According to PBEsol, MgO (space group Fm3̄m) (pure shear stress on the (110) plane in the [001] direction) (remark: past the first instability in r2SCAN) has a true shear stress (at 31.5% shear strain) of 40.1 GPa, a true shear stress (at 33.5% shear strain) of 40.4 GPa, a true shear stress (at 34.2% shear strain) of 40.4 GPa, a true shear stress (at 35% shear strain) of 40.1 GPa, a true shear stress (at 35.9% shear strain) of 39.7 GPa and a true shear stress (at 36.8% shear strain) of 38.6 GPa.
At the r2SCAN level, interstitial Co (Coᵢ) diffusion in W (space group Pm3̄n) (remark: this method missed its lab check) shows an energy of the highest saddle above the substitutional guest of 4.83 eV.
At the HSE06 on r²SCAN+rVV10 geometries level, o-HfO₂ (Pca2₁, polar) with 3.12% of O sites vacant and uncompensated (zero stress, Hf₃₂O₆₂ supercell, homogeneous switching with the polar and spacer layers exchanging roles) (remark: not checked against measurements; may be too low, as this method's own top may lie elsewhere; another path to the same state is lower) shows a switching barrier of 67.9 meV per formula unit.
At the r²SCAN on r²SCAN+rVV10 geometries level, a surface Si atom (bonded to 3 Si, and to S of the adsorbate; 0.4 Å below the adsorbate-free surface's top heavy atom) beside intact adsorbed COS on bare Si(100) p(2×2) surface with tilted dimers (coverage = 0.85/nm2) (remark: partly dissociated, with a bond stretched by over 18%) shows a Bader charge of Si (ground state) of 0.55 e and a Bader charge of Si (with the core hole, counting its charge) of -0.82 e.
At the HSE06+rVV10 on r²SCAN+rVV10 geometries level, single Al atom on freestanding 1T-PtSe₂ monolayer with one Se vacancy in the top Se layer (remark: the same calculation in r2SCAN+rVV10 missed its lab check; may not be converged) shows a binding energy (at its deepest site, against the free atom, positive if bound) of 4.91 eV, an energy relative to the free atom (at the transition state for passing through) of -2.09 eV, an energy relative to an adatom on the pristine sheet (at its deepest site) of -3.09 eV and an energy relative to an adatom on the pristine sheet (at the transition state for passing through) of -0.26 eV.
According to r2SCAN, wurtzite GaN with 16.7% Ca and 16.7% Ti on the cation sublattice ((0001) film, 0% epitaxial strain, one Ga₃₂Ca₈Ti₈N₄₈ SQS supercell) (remark: not checked against measurements) has a longitudinal sound speed along c at open circuit of 7.05 km/s.
At the HSE06 ΔSCF on r²SCAN geometries level, a hydroxyl's O at interstitial H (charge -1; with two electrons trapped on metals) in non-crystalline InGaZnO₄ (remark: a learned potential made the glass; without the cell's charged background, about 0.2 eV higher per unit of positive charge; some sites may ionize in a larger cell; some sites aren't minima in HSE06; most sites include a lasting rearrangement of the glass; most sites are probably less stable than at charge +1) shows a core-level O 1s binding-energy shift (relative to its element's mean in the defect-free film, mean over the 3 sites where it's bonded to 1 Ga and 2 Zn) of 1.27 eV, a core-level O 1s binding-energy shift (relative to its element's mean in the defect-free film, mean over the 5 sites where it's bonded to 2 In and 1 Zn) of 0.82 eV, a core-level O 1s binding-energy shift (relative to its element's mean in the defect-free film, mean over the 11 sites where it's bonded to 1 In and 1 Ga) of 1.21 eV, a core-level O 1s binding-energy shift (relative to its element's mean in the defect-free film, mean over the 5 sites where it's bonded to 1 In, 1 Ga and 1 Zn) of 1.13 eV, a core-level O 1s binding-energy shift (relative to its element's mean in the defect-free film, mean over the 3 sites where it's bonded to 1 In and 1 Zn) of 0.54 eV and a core-level O 1s binding-energy shift (relative to its element's mean in the defect-free film, mean over the 14 sites where it's bonded to 1 In and 2 Zn) of 1.13 eV.
At the RPBE//rev-vdW-DF2 level, Cl/HfSi(210) (atomic adlayer, Si-terminated substrate, b < c < a) (supercell area of 1.07 nm²) (remark: not checked against measurements; the surface itself rearranges) shows a mean formation energy per adsorbate (9.4 per nm², against Cl2(g)) of -1.52 eV.
At the RPBE on rescaled r²SCAN geometries level, the V_Nb–F complex in NbAl₃ (space group I4/mmm) (remark: not checked against measurements) shows a log10 of the vacancies per host atom needed to trap half of the F (100 °C) of -33.3, a log10 of the vacancies per host atom needed to trap half of the F (400 °C) of -18.9 and a log10 of the vacancies per host atom needed to trap half of the F (800 °C) of -12.3.
According to r²SCAN on r²SCAN+rVV10 geometries, one Kr atom in Si₂₇C₁₈O₄₅H₅₄ model of organosilicate glass (SiCOH) with a methyl-to-silicon ratio of 2:3 (diffusion bottleneck in a single cell, its center 1.54 Å from the closest atom of the guest-free glass, closest contact d(Kr–H) = 2.74 Å) (remark: not checked against measurements; the glass is a bond-switching model) has a barrier to permeation (highest point of the easiest path through the glass, relative to the free gas) of 0.96 eV and a barrier to diffusion (highest point of the easiest path through the glass, relative to the lowest site) of 0.88 eV.
At the rev-vdW-DF2 level, CH₃O* dissociation to CH₃* + O* on the (110) face of the γ phase of TiAl, Al-terminated (remark: not checked against measurements) shows a reaction energy (each species adsorbed separately) of -1.26 eV.
According to r²SCAN with HSE06 band edges, vanadium (V, which isn't a vacancy) on La's site in hexagonal La2O3 (space group P-3m1) (in the growth that favours it most, with chemical potentials relative to the elements of -0.01 eV for V and -1.91 eV for La) (remark: an unsure finite-size correction; not checked against measurements) has a formation energy with Fermi level at valence band top (charge -4) of 20.69 eV.
According to HSE06 on r²SCAN geometries, a Ga atom (neighbours O at 1.78, 1.81 and 1.84 Å; nearest metal Ga at 2.82 Å; 1.47 Å from the defect) at an O vacancy (charge +1; the missing O was bonded to 1 In and 2 Ga; nearest metals Ga at 1.5 Å, Ga at 2.0 Å, In at 2.5 Å, Ga at 3.3 Å and Ga at 3.6 Å) in amorphous In-Ga oxide (In:Ga = 1:5) (remark: a learned potential made the glass; this form is never the stable one in HSE06) has a net s spin on the atom (in its PAW sphere) of 0.031 electrons, a net p spin on the atom (in its PAW sphere) of 0.070 electrons and a net d spin on the atom (in its PAW sphere) of 0.018 electrons.
According to ωB97M-V/SMD//B3LYP-D4, the aqueous cleavage of the B-O bond of BF2-OSi(OH)3 (a cluster model of borosilicate glass) by F⁻ (3 further explicit waters, etchant at 1 mol/L, associative path) (remark: this method missed its lab check) has a Gibbs energy of the reactant complex relative to the separated reactants (25 °C) of 17.8 kJ/mol, a Gibbs energy of the first intermediate relative to the separated reactants (adduct, 25 °C) of -47.0 kJ/mol, a Gibbs energy of the second transition state relative to the separated reactants (H transfer, 25 °C) of 25.0 kJ/mol, a Gibbs energy of the second intermediate relative to the separated reactants (adduct, 25 °C) of -0.4 kJ/mol, a Gibbs energy of the third transition state relative to the separated reactants (B-F forms and B-O breaks, 25 °C) of 53.9 kJ/mol and a Gibbs energy of the product complex relative to the separated reactants (25 °C) of -68.8 kJ/mol.
At the HSE06+D3(BJ) level, a twofold-coordinated O with a dangling bond (bonded to two Al) near the a-Al₂O₃/monolayer-MoS₂ interface (1.7 Å deep in a-Al₂O₃, measured from interface 1) (remark: one site in one model; shallow levels aren't counted) shows a stable charge with the Fermi level at the VBM of monolayer MoS2 of 0.00 e and a stable charge with the Fermi level at the CBM of monolayer MoS2 of -1 e.
At the HSE06-D3(BJ)//r²SCAN+rVV10 level, the reaction Ru(tmm)(CO)3 → Ru(tmm)(CO)2* + CO (Ru(tmm)(CO)3 = tricarbonyl(trimethylenemethane)ruthenium) at a full inhibitor layer of (dimethylamino)trimethylsilane (bound by SiMe3(NMe2) + H* → SiC3H9* + C2H7N; 2.7 per nm²) on amorphous Al₂O₃ with 7.2 OH/nm² (surface cell area 1.11 nm²) (remark: not checked against measurements; one patch of a glass that a learned potential made; the slab has a lower form) shows a reaction energy (from the separated reactants to the separated products) of 2.07 eV.
According to r2SCAN, Al₀.₆₇Sc₀.₃₃N (wurtzite), Ga content 8.33% of cation sites ((0001) thin film, +2% epitaxial strain, one Al₂₈Sc₁₆Ga₄N₄₈ SQS supercell, lowest unconstrained path found for ferroelectric switching of 48 f.u.) (remark: not checked against measurements) has a switching barrier of 57.7 meV per formula unit.
At the r²SCAN-D4//ωB97X-D3(BJ) level, the gas-phase ligand exchange Zn(CH3)2 + Zn(C2H5)2 → Zn(C2H5)(CH3) + Zn(C2H5)(CH3) (remark: not checked against measurements) shows a reaction enthalpy at 298 K of 0.2 kJ/mol.
According to ωB97M-V//ωB97X-D3(BJ), gaseous CoF(OH)⁺ (cation of: fluoro(hydroxo)cobalt) has a ground-state spin multiplicity of 5.
According to rev-vdW-DF2//r²SCAN+rVV10, TiCl4 adsorbed on a full inhibitor layer of bis(dimethylamino)dimethylsilane (bound by SiMe2(NMe2)2 + H* → SiC4H12N* + C2H7N; 2.1 per nm²) on amorphous SiO₂ with 4.1 OH/nm² (surface cell area 1.45 nm²) (remark: not checked against measurements; one patch of a glass that a learned potential made; the slab has a lower form) has a molecular adsorption energy (negative if bound) of -0.39 eV.
At the optB88-vdW//r²SCAN+rVV10 level, the reaction C4H10O3P* → C4H9* + HO3P* at a full inhibitor layer of butylphosphonic acid (bound by BuPO3H2 → PC4H10O3* + H*; 3.8 per nm²) on clean C54-TiSi₂(001) (surface cell area 1.57 nm²) (remark: r2SCAN+rVV10 missed its lab check on layers' densities and losses; the slab has a lower form) shows an activation barrier of 2.78 eV.
At the LAK on r²SCAN geometries level, a Ga atom (bonded to 4 O; 3.73 Å from the defect) at interstitial H (charge -1; as H on metal; nearest metals In at 1.8 Å, In at 2.0 Å, Ga at 2.8 Å, In at 3.0 Å and Ga at 3.7 Å) in amorphous InGaO_x (In/Ga = 3/1) (remark: such values missed their lab check; a learned potential made the glass; usually not the lowest form at this charge) shows a quadrupole coupling C_Q of ⁷¹Ga of -14.7 MHz.
At the ωB97M-V/SMD//B3LYP-D4 level, the wet-etch step in which aqueous OH⁻ breaks the Ga-As bond of the GaAs cluster model Ga(OH)₂(H₂O)-AsH₂ (reactants plus 4 explicit H2O, etchant conc. 1 M, hydrolysis route) (remark: this method missed its lab check; no saddle was found, so a constrained structure stands in for it; includes the metal's uptake of water; the metal may hold too few waters) shows an electronic energy of the first transition state relative to the separated reactants (Ga-O forms and Ga-As breaks) of -35.9 kJ/mol.
At the CCSD(T)//ωB97X-D3(BJ) level, the gas-phase dissociative ionization e⁻ + GeH3(NHMe) → GeH3 + NHMe⁺ (rearranged) + 2 e⁻ (remark: not checked against measurements) shows a thermochemical threshold energy at 0 K of 9.26 eV.